According to rev-vdW-DF2, the CHCHCHCH + O → CHCHCHC + OH reaction with all species adsorbed on Ru(0001) (remark: this method missed its lab check) has an activation barrier from the separately adsorbed reactants of 1.47 eV.
At the r2SCAN+rVV10 level, wurtzite Al0.75Sc0.25N with Y on 8.33% of the cation sites ((0001) film at -3% biaxial strain, one quasi-random Al32Sc12Y4N48 cell) shows a mean Born effective charge of N (perpendicular to c) of -2.78 e and a mean Born effective charge of N (along c) of -2.88 e.